Calculated properties

With r2SCAN meta-GGA, we obtain for Li₇Rh intermetallic (Fmm2) a density of 1.95 g/cm³, a cohesive energy of 2.06 eV/atom and a states at Fermi level of 0.377 per eV per atom.